Compound & Case & Functional & Remark & Segregation energy relative to a substitutional site in bulk MoSi$_{2}$ (negative = favorable segregation) [eV] \\
\hline
Sn_Mo substitutional defect at the (112) symmetric [1$\bar{1}$0]-tilt grain boundary in C11b MoSi$_{2}$ & substituting on the most open Mo site, one solute atom per 0.82 nm² & DFT (r2SCAN) & not checked against measurements & -2.94 \\